r2SCAN ΔSCF on r2SCAN+rVV10 geometries run on CoSi2(111) (bare, Si-Co-Si termination), surface Co atom (bonded to 7 Si, and to C of the adsorbate; 0.5 Å below the adsorbate-free surface's top heavy atom) beside reacted hexafluorobutadiene (split into C4F5 (on Co and Si) and F (on Si)), coverage 0.91 per nm² (remark: its lab check passed, but had no case like this; other products may be lower) finished: core-level Co 2p3/2 binding-energy shift (relative to the substrate's own line) = 0.11 eV, initial-state part of the Co 2p3/2 shift (relative to the substrate's own line) = 0.12 eV, final-state (screening) part of the Co 2p3/2 shift (relative to the substrate's own line) = -0.01 eV
RPBE ΔSCF on r2SCAN+rVV10 geometries run on clean Co(0001) surface, surface Co atom (bonded to 9 Co, and to 2 C of the adsorbate; 0.1 Å above the adsorbate-free surface's top heavy atom; one of 2 alike) beside intact adsorbed pyrrole, coverage 1.19 per nm² (remark: its lab check passed, but had no case like this; about the mean of a spin-split line) finished: core-level Co 2p3/2 binding-energy shift (relative to the substrate's own line) = -0.05 eV
RPBE ΔSCF on r2SCAN+rVV10 geometries run on bare TiN(100) surface, Co atom (bonded to 4 C, and to N and Ti of the surface) of intact adsorbed CoCp(CO)2, coverage 0.86 per nm² (remark: not checked against measurements; partly dissociated, with a bond stretched by over 18%; less sure for a transition metal in a compound) finished: core-level Co 2p3/2 binding-energy shift (relative to Co bonded to 7 C in gaseous CoCp(CO)2, after adding the adsorbate-free surface's work function) = -4.35 eV
r2SCAN ΔSCF on r2SCAN+rVV10 geometries run on clean α-Al2O3(0001) slab, Co atom (bonded to 7 C) of intact adsorbed CoCp(CO)2, coverage 0.73 per nm² (remark: not checked against measurements; less sure, as electrons probably drifted into a level that the hole pulls down; less sure for a transition metal in a compound) finished: core-level Co 2p3/2 binding-energy shift (relative to Co bonded to 7 C in gaseous CoCp(CO)2) = 0.58 eV, final-state (screening) part of the Co 2p3/2 shift (relative to Co bonded to 7 C in gaseous CoCp(CO)2) = -1.02 eV
RPBE ΔSCF on r2SCAN+rVV10 geometries run on clean W(110) surface, Co atom (in C6H5CoO; bonded to 6 C, and to 3 W of the surface) of reacted CoCp(CO)2 (split into C6H5CoO (on W) and CO (on W)), coverage 0.88 per nm² (remark: not checked against measurements; other products may be lower; less sure for a transition metal in a compound) finished: core-level Co 2p3/2 binding-energy shift (relative to Co bonded to 7 C in gaseous CoCp(CO)2, after adding the adsorbate-free surface's work function) = -2.75 eV